DFT results

r2SCAN predicts that O_i in monoclinic HfO2 (total spin moment of 1 μB in the -1 charge state and 0 μB in the -2 charge state) (remark: one charge is never the lowest (negative U); such values missed their lab check) has an effective phonon energy (charge -1, along the -1/-2 configuration coordinate) of 24 meV, a relaxation energy (charge -2, from the geometry of charge -1) of 1.74 eV, a Huang Rhys factor (charge -2, from the geometry of charge -1) of 58, an effective phonon energy (charge -2, along the -1/-2 configuration coordinate) of 27 meV and an emission width at 0 K (electron capture at charge -1) of 0.60 eV.